| compound | method | remark | thermochemical threshold energy at 0 K [eV] |
|---|---|---|---|
| gas-phase dissociative electron attachment e⁻ + YCl2(NEtMe) → YCl2⁻ + NEtMe | PBE0-D3(BJ)//ωB97X-D3(BJ) | not checked against measurements | 2.30 |